Simulation summary

MgZnGeO4 (space group Imma) (uniaxial strain ∥ [100]: -2%) was studied in DFT-PBEsol, where its maximum first-shell bond length around oxygen equals 2.171 Å and its average Poisson strain equals 0.551 %.